Simulation summary

| compound | space group | system | functional | result |
|---|---|---|---|---|
| MgZn<sub>3</sub>S<sub>4</sub> | I-42m, no. 121 | sulfur self-interstitial, in the growth that favours it most | r2SCAN with HSE06 band edges | formation energy at the VBM for charge state +2 1.06 eV; formation energy at the VBM for charge state +1 1.33 eV; formation energy at the VBM for charge state 0 1.88 eV; formation energy at the VBM for charge state -2 8.60 eV |
| C<sub>6</sub>H<sub>6</sub>CaCl<sub>2</sub>N<sub>2</sub>O | Pc, no. 7 | - | r2SCAN+rVV10 | vertical distance between the top and bottom atoms of a layer 11.16 angstrom; centre-to-centre layer separation in the crystal 8.15 angstrom; shortest interlayer contact 2.29 angstrom |